HSE06 on r2SCAN geometries predicts that a Zn atom (bonded to 3 O; 2.57 Å from the defect) at interstitial H (charge -1; as a hydroxyl; nearest metals Zn at 2.5 Å, Zn at 2.5 Å, Zn at 2.5 Å, Zn at 2.6 Å and Zn at 3.1 Å) in a-InZnO (In:Zn = 1:5) (remark: such values missed their lab check; a learned potential made the glass; it may ionize in a larger cell; metals trap two of the electrons, and in HSE06 such forms are almost never as stable as charge +1) has a ⁶⁷Zn quadrupolar coupling constant C_Q of 11.7 MHz.
r2SCAN+rVV10 gives zinc blende ZnS with Cd on 50% of the cation sites (stress-free, one quasi-random Zn24Cd24S48 cell) (remark: not checked against measurements) a unit-cell parameter a of 5.604 angstrom.
rev-vdW-DF2 predicts that SiBrCl on Si-terminated Mo5Si3(110) has a shortest adsorbate-to-substrate Si–Mo bond distance of 2.50 angstrom, a r(Cl–Si) within the adsorbate of 2.10 angstrom and a r(Si–Br) within the adsorbate of 2.27 angstrom.
HSE06 ΔSCF on r2SCAN+rVV10 geometries gives an S atom (bonded to H and C, and to Zr of the surface; donating an H bond to O) of intact adsorbed BuSH on hydroxylated (-111) surface of monoclinic ZrO2 with 4.5 bridging OH groups per nm² (coverage = 0.75/nm2) (remark: not checked against measurements; at best metastable, as a reacted form is lower; a bond of the surface opens) a core-level S 2p3/2 binding-energy shift (relative to S bonded to H and C in gaseous BuSH) of -1.44 eV.
r2SCAN+rVV10 gives the etch step (*N)Si(OH)3 + H2O(g) + H2O(g) → *NH + H2O(g) + Si(OH)4(g) (H2O breaking the last Si-N back bond, with a second H2O as the proton's relay; once the site has reacted with 2 H2O) on amorphous Si3N4 with NH2 and NH surface densities of 4.3 and 4.3 nm⁻² (surface Si with pre-reaction bonds to O of 1.62, 1.64 and 1.64 Å and to N of 1.75 Å, of which the 1.75 Å one breaks, lateral cell area 1.16 nm²) (remark: its edge-sharing tetrahedra may be unusually reactive; one patch of a glass that a learned potential made; one site of one small amorphous model; the surface is metastable, as it has a lower form) a r(N–H) (newly formed bond, product) of 1.02 angstrom.
HISS predicts that gold at a substitutional site next to the vanadium interstitial in Si (M_tot = 2 μ_B at q = 0, M_tot = 3 μ_B at q = -1) (remark: such values missed their lab check) has a relaxation energy in charge state 0, from the equilibrium geometry of charge state -1 of 0.14 eV, a Huang–Rhys factor for lattice relaxation after the charge-state change -1 → 0, evaluated in charge state 0 of 7.3, a ħω_eff, charge state q = 0, along the 0/-1 configuration coordinate of 20 meV, a relaxation energy in charge state -1, from the equilibrium geometry of charge state 0 of 0.14 eV, a Huang–Rhys factor for lattice relaxation after the charge-state change 0 → -1, evaluated in charge state -1 of 6.9 and a ħω_eff, charge state q = -1, along the 0/-1 configuration coordinate of 21 meV.
DD-PBE0 on HSE06 geometries predicts that Cd on Si's site in zinc-blende SiGe (F-43m) (an ordered alloy, charge -1, spin 1/2, about Cs symmetry, nucleus: Si with 4 Ge at 2.38 to 2.41 Å, 6.24 Å from the atom with the most spin) (remark: sensitive to the k-mesh; the isotropic part lacks core polarization) has a ²⁹Si isotropic hyperfine coupling constant of -6.41 MHz and an anisotropic part b of the silicon-29 hyperfine interaction (where A∥ = a + 2b) of -3.00 MHz.
PBEsol gives diffusion of the interstitial N along the coincidence interface of tetragonal MoSi2(110) with Si-terminated 3C-SiC(111) (4:9 heterointerface supercell, azimuthal angle 0.1°, misfit strain of -2% and -2.3% accommodated in SiC) (remark: the same calculation in r2SCAN missed its lab check; an idealized interface) an Em along [-111] of 1.94 eV, a migration energy barrier for the in-plane direction perpendicular to [-111] of 2.51 eV, a lowest activation energy for migration along the boundary minus that in the bulk of 1.00 eV and a migration barrier in the easiest direction minus the bulk's, plus the segregation energy of -3.17 eV.
r2SCAN on a learned potential's geometries predicts that an added nitrogen atom in amorphous Ti35Al15N50 (averaged over the simulated samples) (remark: a learned potential made the glass; too high, as those sites weren't relaxed in DFT) has a median relative energy of the remaining sites above the ground-state site of 3.65 eV.
r2SCAN-D4//ωB97X-D3(BJ) gives gaseous Ni(PH3) (name: (phosphine)nickel) (remark: not checked against measurements; the double hybrid and the other functionals disagree; another form is lower in this method; this method's vertical and adiabatic electronic energies are in an impossible order, so at least one is poor) an adiabatic electron affinity (anion is a weakly bound complex of fragments) of 0.07 eV.
r2SCAN+rVV10 gives one He atom in amorphous Si44O66 (SiOₓ, x = 1.5) (at rest in the lowest-energy site of one cell, centered 3.04 Å from the nearest atom of the pristine glass, shortest contact He–O 3.04 Å) (remark: the glass is a bond-switching model) a Bader charge on He of -0.01 e, a displacement of the most displaced atom of the amorphous host of 0.01 angstrom and a distortion energy of the glass matrix of 0.00 eV.
rev-vdW-DF2 with HSE06 band edges gives the Gd_In defect in InSb (atoms exchanged with reservoirs of the pure elements) (remark: an unsure finite-size correction; the guest's 4f shell is frozen; not checked against measurements) an E_form (EF at midgap) of -0.36 eV and a favoured charge state with the Fermi energy at the middle of the band gap of 0.00 e.
PBEsol on HSE06 geometries gives the V_Ga–H_i center in GaP (charge -1, spin 1/2, about Cs symmetry, nucleus: P with 3 Ga at 2.35 to 2.36 Å, with the most spin) (remark: the isotropic part lacks core polarization; in a test radical the isotropic part was over 25% off the all-electron value) an A_iso(³¹P) of 291 MHz and a b(³¹P) (A∥ = a + 2b) of 144 MHz.
r2SCAN predicts that a Ga atom (bonded to 5 O; 3.70 Å from the defect) at an O vacancy with one H 4.4 Å away (charge +1; as H on metal; the missing O was bonded to 2 Ga and 1 Zn; the metals nearest to the vacant site are Ga at 1.8 Å, Ga at 2.0 Å, Zn at 2.7 Å, Zn at 2.9 Å and Zn at 3.2 Å) in amorphous InGaZnO4 quenched at 3 K/ps (remark: not checked against measurements; a learned potential made the glass; without the cell's charged background, about 0.2 eV higher per unit of positive charge; with the core hole its sign may differ) has a Ga 1s binding energy shift without final-state effects, relative to the Ga average in the defect-free film of 0.17 eV and an initial-state Ga 1s core-level binding energy shift relative to the same atom in the defect-free structure of -0.16 eV.
r2SCAN+rVV10 predicts that wurtzite ZnO with Ce on 4.17% of the cation sites and compensating vacancies on 4.17% of the cation sites (stress-free, one quasi-random Zn44Ce2O48 cell) has a theoretical density of 5.795 g/cm^3, an effective polar phonon frequency perpendicular to the c axis of 353 cm^-1 and an effective polar phonon frequency for E ∥ c of 350 cm^-1.
RPBE gives diffusion of Ge along the Rh(111)–α-Al2O3(0001) coincidence boundary, Al2O3 being Al-terminated (3:1 heterointerface supercell, azimuthal angle 30°, misfit strain of -2.2% and -2.2% accommodated in Al2O3) (remark: the same calculation in r2SCAN missed its lab check; an idealized interface; the cell's two interfaces act on each other across the thin layer) an E_seg relative to the most stable bulk Rh site (negative = bound) of -0.30 eV.
r2SCAN+rVV10//rev-vdW-DF2 gives RhCl adsorbate on RhSi(011) in the MnP structure type (axis setting b < a < c), Si-terminated and precovered with 7.6 Cl atoms per nm² (lateral cell area: 1.58 nm²) (remark: the same calculation in rev-vdW-DF2 missed its lab check on clean surfaces; the surface itself rearranges; the layer rearranges into a higher form than its reference, and a lower one may exist; an adsorbed state may be short-lived) a change in adsorption energy relative to the clean surface (positive = weaker binding) of 0.96 eV.
harmonic transition-state theory on rev-vdW-DF2 gives CH3CH2OH(ads) → CH2CH2OH(ads) + H(ads) on MeCp-covered Ru(0001) (1.9 MeCp/nm²) (lateral cell area: 1.59 nm²) (remark: this method missed its lab check on clean surfaces' barriers) a lg(k_fwd/s⁻¹) at 200 °C of 3.9, a lg(k_fwd/s⁻¹) at 300 °C of 5.3, a lg(k_fwd/s⁻¹) at 400 °C of 6.4 and a log10 of the reverse rate constant in s⁻¹ at 300 °C, per site at unit coverages of 3.8.
detailed balance with unit sticking on r2SCAN+rVV10//rev-vdW-DF2 gives the CHCCHCO adsorbate on Rh(100) (remark: the same calculation in rev-vdW-DF2 missed its lab check on binding energies) a log10(kd/s⁻¹) for desorption at 200 °C of -33.9, a log10(kd/s⁻¹) for desorption at 300 °C of -24.6 and a log10(kd/s⁻¹) for desorption at 400 °C of -18.1.
r2SCAN+rVV10 predicts that the band of the bend of OH bonded to Si (mixed with the torsion of OH bonded to Si; symmetric N-C stretch of CH3 bonded to N; the 3rd highest in wavenumber of 3 such; one mode per cell) at the reacting site after the step O-H* + SiMe2(NMe2)2 → O-SiMe(NMe2)2* + CH4 on amorphous SiO2 with a surface OH density of 4.1 nm⁻² (A_cell = 1.5 nm²) (remark: one small patch, and a learned potential made the glass; the product may have lower forms) has a contrib. of named motion to band of 37 %.
r2SCAN on HSE06 geometries predicts that the B_Ga–V_Ga center in GaAs (charge -2, spin 1/2, about Cs symmetry, nucleus: Ga with 4 As at 2.45 to 2.49 Å, 5.76 Å from the atom with the most spin) has a N↑ − N↓ in the atom's Voronoi cell of 0.018 electrons.
r2SCAN+rVV10 predicts that a single B adatom on monolayer h-BN has an adatom–B bond length (shortest) at the lowest-barrier diffusion transition state of 1.93 angstrom, a Δz from the clean surface's topmost atom, at the saddle point of the hop with the lowest activation energy of 2.03 angstrom, a Bader charge at the saddle point of the lowest-barrier hop of 0.00 e and an adatom spin moment magnitude (Hirshfeld) at the lowest-barrier hopping saddle point of 0.59 μ_B.
r2SCAN predicts that the 14 O atoms (those within 4 Å of the defect) at an O vacancy holding one H (charge -1; as H on metal; the missing O was bonded to 2 In and 2 Ga; nearest metals In at 1.9 Å, Ga at 1.9 Å, Ga at 2.1 Å, In at 2.6 Å and Ga at 3.5 Å) in a-InGaO (In:Ga = 2:1) (remark: not checked against measurements; a learned potential made the glass; metals trap two of the electrons, and in HSE06 such forms are almost never as stable as charge +1; without the cell's charged background, about 0.2 eV higher per unit of positive charge) has an initial-state contribution to the mean oxygen 1s binding-energy shift from the same atoms in the absence of the defect of -0.21 eV.
LC-ωPBE-D3(BJ)/SMD//B3LYP-D4 predicts that the Si–O bond-breaking reaction with two HF in aqueous etching of SiO2, modeled by the Si(OH)2F-OSiH3 cluster (+3 explicit H2O, [etchant] = 1 mol/L, preassociated, alternative path 2 (not the lowest), associative) (remark: this method missed its lab check) has a largest free energy barrier at 25 °C measured from the reactants or any preceding minimum of 55.3 kJ mol⁻¹.
r2SCAN-D4//ωB97X-D3(BJ) gives the gas-phase ion-pair formation e⁻ + Y(NH2)(NEtMe)2 → Y(NH2)(NEtMe)⁻ + NEtMe⁺ (rearranged) + e⁻ (remark: not checked against measurements) a reaction threshold energy from thermochemistry at 0 K of 8.12 eV.
ωB97M-V/SMD//B3LYP-D4 gives the Si-Si bond of SiHF-Si on an edge of an H-terminated ten-atom silicon cluster (a (100) surface model), oxidized by H2O2 in the presence of HCl in water (3 additional explicit water molecules, 1 M preassociated etchant, single-step oxidation) (remark: this method missed its lab check) a largest free energy barrier at 25 °C measured from the reactants or any preceding minimum of 85.2 kJ mol⁻¹ and a log10 of the reaction rate per bond in 1/s from the Eyring equation at 25 °C with the preassociated etchant complex at 1 M of -2.1.
DD-r2SCAN gives the S_N–Zr_Al center in AlN (most stable configuration of each charge state) (remark: not checked against measurements) an Ω_rel at q = 0 of 22.3 Å^3, a biaxial strain coefficient of the formation energy, (001) plane, tensile strain positive, charge state q = 0 of -499 meV/% and a strain derivative of the defect formation energy under uniaxial tension along [100], charge state 0 of -178 meV/%.
LAK on r2SCAN+rVV10 geometries gives I-doped 2H-MoTe2 (P63/mmc) with 2.08% of Te sites substituted (5.4×10²⁰ cm⁻³) (layered crystal in bulk form, neutral dopant superlattice, r2SCAN+rVV10 cell parameters of the undoped host, SOC excluded) (remark: the same calculation in HSE06 missed its lab check) an optical effective mass m*_opt from rigidly filling the undoped host's conduction band with as many electrons of 0.604 m₀ and an unscreened plasma energy of the undoped host in the rigid-band approximation at the same electron concentration of 1.11 eV.
HISS predicts that the W_Hf–V_O center in monoclinic HfO2 (3-fold Hf-coordinated O site, mean distance 2.08 Å, total magnetic moment 2 μB for q = 0 and 3 μB for q = -1, metastable configuration for q = 0) (remark: such values missed their lab check) has a relaxation energy in charge state 0, from the equilibrium geometry of charge state -1 of 1.09 eV, a Huang–Rhys factor for lattice relaxation after the charge-state change -1 → 0, evaluated in charge state 0 of 25, a ħω_eff, charge state q = 0, along the 0/-1 configuration coordinate of 38 meV, a relaxation energy in charge state -1, from the equilibrium geometry of charge state 0 of 1.09 eV, a Huang–Rhys factor for lattice relaxation after the charge-state change 0 → -1, evaluated in charge state -1 of 25 and a ħω_eff, charge state q = -1, along the 0/-1 configuration coordinate of 37 meV.
r2SCAN+rVV10 gives a C atom (bonded to H, O and 2 C; one of 4 alike) of intact adsorbed Ti(OiPr)4 on clean Ir(111) surface (coverage = 0.63/nm2) a bonded C–H distance of 1.12 angstrom, a bonded C–O distance of 1.44 angstrom, an internuclear distance of the carbon-carbon bond of 1.51 angstrom and a height relative to the topmost heavy atom of the surface before adsorption of 2.9 angstrom.
r2SCAN with semicore states predicts that an O atom (bonded to 1 In and 2 Ga at 1.84 to 2.16 Å) in amorphous In-Ga oxide (In:Ga = 1:2) (defect-free, quenched sample 8) (remark: such values missed their lab check; a learned potential made the glass) has a ¹⁷O QCC (C_Q) of 5.50 MHz.
PBE0-D3(BJ)/SMD//B3LYP-D4 gives the aqueous Si(OH)F2-OSiH3 + HF reaction (Si–O cleavage, SiO2 cluster model) (with 6 extra explicit water molecules and 1 M etchant, via an associative route) (remark: this method missed its lab check) a largest free energy barrier at 25 °C measured from the reactants or any preceding minimum of 42.7 kJ mol⁻¹ and a lg(k/s⁻¹) per bond from Eyring theory at 25 °C and c(etchant) = 1 mol/L of 5.3.